DFT results

compound	symmetry	functional	remark	energy of mixing ΔE_mix (reference states: HfSnSe2Te2 and ZrSnSe2Te2, both in space group P-3m1) [meV per atom]
monoclinic Hf1 Se4 Sn2 Te4 Zr1	C2/m	DFT (LDA)	doubtful: it includes the strain energy of another functional's geometry	0.041